Simulation summary

[B2GP-PLYP-D3(BJ)//ωB97X-D3(BJ)] the gas-phase dissociative ionization e⁻ + TaMe5 → TaMe4 + CH3⁺ + 2 e⁻ (remark: not checked against measurements; a structure keeps a stray imaginary mode): thermochemical threshold energy at 0 K = 12.17 eV
[transition-state theory on rev-vdW-DF2//r2SCAN+rVV10] bare (110) face of molybdenum, HfCl4 adsorbed on a full inhibitor layer of acetylacetone (enol) (bound by Hacac → C5H7O2* + ½ H2; 3.3 per nm²), less one molecule per cell,, slab cell with a surface area of 1.54 nm² (remark: not checked against measurements; with estimated vibrations): Arrhenius activation energy of molecular desorption (250 °C) = 1.14 eV, log10 of the rate constant of molecular desorption in s⁻¹ (150 °C) = 3.5, log10 of the rate constant of molecular desorption in s⁻¹ (250 °C) = 6.1, log10 of the rate constant of molecular desorption in s⁻¹ (350 °C) = 7.8
[ωB97M-V without VV10//ωB97X-D3(BJ)] gaseous TiF2Cl, name: chlorodifluorotitanium: dipole moment = 0.37 D
[RPBE//r2SCAN+rVV10] surface-chlorinated monoclinic HfO₂(-111) (Cl coverage: 9.2 atoms/nm²), reaction Hf(DME)* + 4 Cl* → Hf vacancy + HfCl4(DME)(g) (DME = 1,2-dimethoxyethane) at a top Hf atom (originally bonded to 4 O and 3 Cl), A = 1.31 nm² per surface cell (remark: not checked against measurements; includes the strain of a crowded layer; may include a rearrangement of the surface): desorption energy of the etch product = 0.08 eV
[PBEsol ΔSCF on r2SCAN geometries] Pt(111)/a-Al₂O₃/Pt(111), Al atom (bonded to 3 O at 1.74 to 1.78 Å and 1 Pt at 2.45 Å; 2.1 Å into the amorphous Al2O3 from the electrode's outer plane) in a stack (remark: atoms' shifts narrowly missed their lab check; one small model of the interface; the oxide's binding energies are probably too high): core-level Al 2p binding energy (from the Fermi level, calibrated to one measured line) = 73.05 eV
[ωB97M(2)//PBE0-D3(BJ)] the gas-phase reaction Nb(NtBu)Br3 → Nb(NtBu)Br2 + Br (remark: not checked against measurements): bond dissociation enthalpy at 298 K = 384.3 kJ/mol
[LAK on r2SCAN geometries] amorphous Ga-Zn oxide (Ga:Zn = 1:2), Ga atom (bonded to 4 O; 3.66 Å from the defect) at interstitial H (charge -1; as H on metal; nearest metals Zn at 1.7 Å, Zn at 1.7 Å, Zn at 2.6 Å, Ga at 2.6 Å and Zn at 3.4 Å) (remark: such values missed their lab check; a learned potential made the glass; usually not the lowest form at this charge): quadrupole coupling C_Q of ⁷¹Ga = 29.1 MHz
[r2SCAN+rVV10] tetragonal (P42/nmc) ZrO2 with Ga on 6.25% of the cation sites and V on 6.25% of the cation sites, stress-free, one quasi-random Zr28Ga2V2O64 cell (remark: this method missed its lab check; the tetragonal cell is distorted, and is tetragonal only on average): mean static permittivity (at fixed strain) = 33.0, lowest principal static permittivity (at fixed strain) = 19.8, middle principal static permittivity (at fixed strain) = 36.8, highest principal static permittivity (at fixed strain) = 42.4
[r2SCAN ΔSCF on r2SCAN+rVV10 geometries] adsorbate-free Al (111) facet, surface Al atom (bonded to 6 Al, and to N of the adsorbate; 0.7 Å above the adsorbate-free surface's top heavy atom) beside intact adsorbed SiMe3(NMe2), surface coverage 0.91 nm⁻² (remark: its lab check passed, but had no case like this): core-level Al 2p3/2 binding energy (from the Fermi level, calibrated to one measured line) = 73.13 eV, core-level Al 2p3/2 binding-energy shift (relative to the substrate's own line) = 0.48 eV, initial-state part of the Al 2p3/2 shift (relative to the substrate's own line) = 0.58 eV, final-state (screening) part of the Al 2p3/2 shift (relative to the substrate's own line) = -0.10 eV
[r2SCAN+rVV10] borophosphosilicate glass with three B and two P to 14 Si (modelled as Si28B6P4O75), reaction P-O + HF → P-F + H-O of one molecule with one P-O bond, at one 1.57 Å bond picked as typical, with the attacked P bonded to 4 O, and the leaving O to 1 P and 1 Si at an angle of 134° to the bond (remark: the glass is a bond-switching model; other bonds change too; the highest of 2 saddles; the H passes by way of another atom; a higher saddle may lie on the way): zero-point correction to the transition-state energy (relative to the free gas and the empty glass) = 0.06 eV
[ωB97X-D3(BJ)] gaseous Sn(iPr)(NMe2)2, name: bis(dimethylamido)(isopropyl)tin: Sn-C distance (center to ligand) = 2.187 Å, Sn-N distance (center to ligand) = 2.037 Å, smallest C-Sn-N angle = 103 degrees, largest C-Sn-N angle = 105 degrees, N-Sn-N angle = 102 degrees
[r2SCAN+rVV10] strontium-doped HfO₂, antipolar orthorhombic phase (Pbca), 3.12% of cation sites doped, 1.56% of oxygen sites vacant as compensation, coherent with the (111) plane of the polar phase at 0% biaxial strain, in its own most stable orientation, one SQS supercell (Hf₃₁SrO₆₃): effective coordination number of Sr = 6.3, mean bond length of Sr = 2.459 Å, effective coordination number of Hf = 6.7, mean bond length of Hf = 2.130 Å, effective coordination number of O = 3.4, mean bond length of O = 2.131 Å
[transition-state theory on HSE06-D3(BJ)//r2SCAN+rVV10] amorphous Si₃N₄, surface groups: 4.3 NH₂/nm² + 4.3 NH/nm², reaction [C4H11N]* + MoO2Cl2 → [C4H11N]·MoO2Cl2 at a full inhibitor layer of butylamine (bound by BuNH2 → C4H11N*; 1.7 per nm²), less one molecule per cell,, A = 1.16 nm², P = 10 Pa (remark: not checked against measurements; its edge-sharing tetrahedra may be unusually reactive; one patch of a glass that a learned potential made; the reference layer relaxed to a lower form; the slab has a lower form; with estimated vibrations): log10 of the rate constant of the reaction from the adsorbed state in s⁻¹ (400 °C) = -3.3
[r²SCAN] host-network oxygen near the interface of a-InGaZnO₄ covered by a-SiO₂ (model 2), 2.9 Å into the amorphous SiO2 from interface 1, total charge +1, reaction: O-H → H on another O, sought towards the channel's middle (remark: one path at one site in one model; may include a change elsewhere in the stack; more than one step, with one saddle converged; not checked against measurements): forward barrier = 0.50 eV, reverse barrier = 2.72 eV
[RPBE//rev-vdW-DF2] the reaction CH3CNHCH3* → CH3CNHCH2* + H* on Ir(111) (remark: not checked against measurements): reaction energy (each species adsorbed separately) = -0.17 eV
[PBEsol] Pca2₁ ZrO₂ with Al on 3.12% and Ta on 3.12% of the cation sites, no applied stress, random alloy modelled by one Zr₃₀AlTaO₆₄ SQS, single-domain, axis convention: 1 the longest axis, 3 parallel to P on the fluorite-referenced branch (remark: not checked against measurements): elastic constant C44 = 79 GPa, elastic constant C55 = 79 GPa, elastic constant C66 = 114 GPa